Simulation summary

[r2SCAN] Cr3SiTe3 in R-3m: volume = 21.8 Å³/atom
[r2SCAN] Y₂Rh₅AlB₂ in P4/mbm: formation energy = -0.92 eV/atom
[r²SCAN+rVV10] MgSn₁₈S₄₁ in P1: density = 3.88 g/cm³, energy above competing phases = 49 meV/atom, cohesive energy = 3.65 eV/atom
[r2SCAN] Y2CoTi2N5 in C2/m: volume = 11.6 Å³/atom